Computed values

TiMoSeTe3 [P-1], neutral Cu interstitial, 24-atom cell by DFT-r2SCAN (remark: doubtful: the average over energy may be far from the value at the Fermi level itself, and can even change the other way) → density of states within about 0.4 eV of the Fermi level 0.478 states/eV per atom